Crystal; System; Theory; Remark; ⁹³Nb Fermi contact hyperfine coupling a_iso [MHz]; Anisotropic hyperfine constant b of ⁹³Nb (A∥ = a + 2b) [MHz]
monoclinic zirconia; F_i-Nb_Zr associate, charge +1, spin 1/2, about C1 symmetry, nucleus: Nb with 7 O at 1.91 to 2.33 Å, part of the defect, 3.91 Å from the atom with the most spin; PBEsol on HSE06 geometries; "transition-metal guests' couplings missed their lab check; a lower, rearranged state exists"; 1.38; 0.33